DFT results

According to DFT (r2SCAN), an N dangling bond bonded to two Si near the interface between nitridated SiO₂ and Si₀.₇₅Ge₀.₂₅(110) coherently strained to Si (0.3 Å into the amorphous SiO2 from interface 2, total charge 0, reaction: N-H + H′2 → N-H′ + HH′) (remark: one path at one site in one model; the same calculation in HSE06 missed its lab check) has a forward activation energy of 3.23 eV, an Ea,rev of 3.23 eV and a reaction energy (negative = exothermic) of 0.00 eV. At the HISS level, a near-interface Si dangling bond with three Si back-bonds at HfSiO₄/Si(001) (0.6 Å into the Si from interface 1, the upper (001) face of Si against HfSiO4, total charge 0, reaction: Si-H → bare Si + H on a nearby anion) (remark: one path at one site in one model; the same calculation in HSE06 missed its lab check) shows a forward activation energy of 2.15 eV, an Ea,rev of 0.13 eV and a reaction energy (negative = exothermic) of 2.02 eV.